Computed values

LiTiRhPb (F4̄3m), lattice fixed to that of LiZrRhPb
functional: revTPSS
computed smallest direct gap: 1.295 eV

CaAl2SnO6 (P-3m1)
functional: r²SCAN+D3(BJ)
formation energy: -2.73 eV per atom

LiNi₂Al (P4/mmm), lattice fixed to that of MgNi₂Al
functional: WC
density of states within about 0.2 eV of the Fermi level: 0.468 states/eV per atom
mean Fermi velocity: 4.848 10⁵ m/s

Cs₂ScI₅ (P4/mmm), -1.5% [001] uniaxial strain
functional: HSE06
remark: doubtful
hole mass (harmonic mean over directions): 0.935 m_e